Simulation summary

compound  system  method  remark  reaction energy from separated reactants to separated products [eV]
Ga dangling bond with two As and one O back-bond near the Al₂O₃/Ga-terminated GaAs(001) interface  0.5 Å into the GaAs from interface 2, the lower cation-terminated (001) face of GaAs against Al2O3, total charge 0, reaction: Ga• + HF → Ga-F + H  HISS  one path at one site in one model; not checked against measurements  0.35